Q: What does HSE06 give for the (11-20) facet of trigonal Zn2BeTe3 (space group P3m1) (8.4 Å film)?
A: The theoretical band gap is 2.81 eV.

Task: estimate the sX-LDA result for the (100) surface of AgIBr2 (space group C2/m) (11.0 Å film).
Answer: theoretical band gap 1.26 eV